At the r2SCAN+rVV10 level, TiMoCo2Ge2 (P-4m2) shows a density of 7.83 g/cm³ and an E_coh per atom of 5.27 eV per atom.

According to r2SCAN+U, rhombohedral cadmium manganese uranium oxide CdMn2UO6 (R3) has a density of 7.12 g/cm³ and a formation energy ΔEcp relative to the most competing phases of 28 meV per atom.

At the r2SCAN+rVV10 level, MgNi2Bi (P3) shows a density of 8.40 g/cm³, a formation energy ΔEcp relative to the most competing phases of 75 meV per atom, an E_coh per atom of 3.63 eV per atom and a density of states at the Fermi energy of 0.60 per eV per atom.

According to r²SCAN, monoclinic copper zirconium oxide Cu2ZrO5 (P2_1/m) has a density of 5.57 g/cm³, a formation energy ΔEcp relative to the most competing phases of 69 meV per atom and an E_coh per atom of 5.19 eV per atom.

At the r²SCAN level, Na2Ca2Nb6W3Te3O36 (P-3m1) shows a density of 5.23 g/cm³, a formation energy ΔEcp relative to the most competing phases of 99 meV per atom and an E_coh per atom of 5.70 eV per atom.

According to r²SCAN, monoclinic KGe3N3 (C2/m) has a density of 4.25 g/cm³ and an E_coh per atom of 3.90 eV per atom.

At the r2SCAN+rVV10 level, cubic bismuth niobium oxide BiNbO3 (F-43m) shows a density of 7.70 g/cm³, a formation energy ΔEcp relative to the most competing phases of 162 meV per atom and an E_coh per atom of 5.72 eV per atom.

At the r²SCAN level, triclinic MoSrSiO6 (P1) shows a density of 4.05 g/cm³, a formation energy ΔEcp relative to the most competing phases of 46 meV per atom and an E_coh per atom of 6.05 eV per atom.